According to TPSS, the (100) surface plane of ordered Ge0.5Si0.5O2 (space group #65) (film thickness 15.3 Å) has an ionization energy of 8.01 eV. According to PBE, the (11-20) surface of GaAlO3 (space group R3c) (4.9 Å film) has an ionization energy of 6.90 eV. According to PBE, a sheet of Hf2Zr2S4TeSe3 has a ΔE_f of -1.39 eV/atom. At the r2SCAN+D4 level, the neutral Sb vacancy (VSb) (next to 2 Al and 2 Ga) in Ga2AlSb3 (space group #8) (30-atom cell, μ_i = μ_i(pure element)) (remark: doubtful: it includes the strain energy of another functional's geometry) shows an E_form of 3.61 eV. According to PBEsol, Li4Na2HgPb (space group #123) has a calculated band gap E_g of 0.00 eV. At the PET-OMat-S (machine-learned potential) level, a neutral Sn vacancy (site 3 of 6) in Sn3Si2 (space group Cm) (30-atom cell, Si-rich) shows an E_form of 1.69 eV. According to PBEsol, a neutral Ga vacancy in InGa2Sb3 (space group I-4m2) (30-atom cell) has a calculated energy gap between occupied and unoccupied states of 0.000 eV. According to LDA, a substitutional Ba impurity at the Ca site (BaCa) in CaHF (calcium hydride fluoride) (space group #216) (1/8 substitution) (remark: doubtful: it includes the strain energy of another functional's geometry) has a ΔE_sub of 1.04 eV. According to SevenNet-l3i5 (machine-learned potential), Sc3InSi4O14 (space group #5) has a ΔE_f of -2.93 eV/atom. According to MACE-MPA-0+D3(BJ) (machine-learned potential), BiNbO4 (bismuth niobate) (space group #13) has a lowest q = 0 optical phonon frequency ν_opt (minus sign if imaginary) of 71.31 1/cm. According to SevenNet-0 (machine-learned potential), the (110) surface plane of FeCoNi2B2 (space group #42) (film thickness 7.3 Å) has a specific surface energy of 2.14 J/m^2. According to rev-vdW-DF2, a nanosheet of GeBiSbTe4 (space group #160) (N = 2 layers) has a mean nearest-neighbour distance of 3.007 Å, a vertical distance between the top and bottom atoms of 25.10 Å and a mean layer spacing of 13.94 Å. At the PBE level, a (10-10) film of PtTe2 (about 10 Å thick, with Se for the outermost Te) shows a DOS within ~0.2 eV of E_F of 0.629 states/eV per atom. According to r2SCAN, LiZn3 (space group #194) has a ΔE_f of -0.17 eV/atom. At the PBE level, MgZn2O3 (space group Immm) shows a cell volume per atom of 10.0 Å³/atom. At the LDA level, the (11-20) surface plane of ZrTaC2 (space group #166) (film thickness 9.6 Å) (remark: doubtful: it includes the strain energy of another functional's geometry) shows a specific surface energy of 3.87 J/m^2. At the RPBE level, the (11-20) surface plane of Sn2PbSeTe2 (space group #156) (film thickness 4.4 Å) shows an electron affinity χ of 3.44 eV. According to r2SCAN, the (010) surface of CaPtGa (space group Pnma) (6.6 Å film) has a specific surface energy of 1.06 J/m^2. At the PBEsol level, Al2BP3 (space group #119) shows a calculated band gap E_g of 0.72 eV. According to PBEsol, the (001) surface of Ba2CuO3 (space group Immm) (12.9 Å film) has a mean nearest-neighbour distance of 2.181 Å, a geometric slab thickness excluding atomic radii of 10.29 Å and a minimum interatomic distance of 1.890 Å. According to PBE, a (001)-oriented slab of HfTa2C3 (~10 Å thick ({110} of the parent cubic lattice)) has a work function of 4.29 eV. At the PBE+D3(BJ) level, a nanosheet of ordered Hf0.5Zr0.5SeTe (space group #10) (N = 2 layers) shows a calculated band gap E_g of 0.00 eV. According to PBEsol, the neutral N vacancy (VN) (next to 2 Hf and 4 Ti) in HfTiN (space group #65) (24-atom simulation cell) has an avg. 1NN radial relaxation around the defect (+ outward, − inward) of 0.043 Å and a greatest distance moved by any host atom of 0.093 Å. At the r2SCAN level, a (100)-oriented slab of TiSi (titanium monosilicide) (thickness ≈ 11 Å, Nb substituted for the outermost Ti) shows a work function of 3.74 eV. According to PBE, the (010) surface plane of ordered Hf0.5Ti0.5S2 (space group #7) (film thickness 11.9 Å) has a specific surface energy of 0.35 J/m^2. According to r2SCAN, a substitutional Br impurity at the Se site (BrSe) (site 1 of 2) in alpha-gold monoselenide (space group #12) (1/12 substitution) (remark: doubtful: it includes the strain energy of another functional's geometry) has a ΔE_sub of 0.34 eV. At the PBEsol level, ZnSnO3 (zinc metastannate) (space group #12) shows a Hill shear modulus of 30.42 GPa, an E_VRH of 77.95 GPa, a Poisson's ratio (Hill) of 0.281, a longitudinal sound velocity v_l (polycrystalline) of 4.184 km s⁻¹ and an isotropic aggregate V_S of 2.308 km s⁻¹. According to PBE, the (100) surface of RuSe2 (space group Pnnm) (7.4 Å film) has a work function of 4.83 eV. At the PBE level, the (001) surface plane of WAl12 (space group #204) (film thickness 3.8 Å) shows a work function of 4.16 eV. According to PBEsol, a neutral Ga-on-Al antisite defect (GaAl) (site 2 of 2) in ordered Ga0.4Al0.6P (space group #44) (30-atom cell, μ_i = μ_i(pure element)) has an E_form of 0.34 eV. According to PBEsol, the (11-20) surface of SrBi2O6 (space group P-31m) (5.6 Å film) has a specific surface energy of 0.92 J/m^2. At the PBEsol level, In2PBr (space group #31) shows a lowest q = 0 optical phonon frequency ν_opt (minus sign if imaginary) of 35.00 1/cm.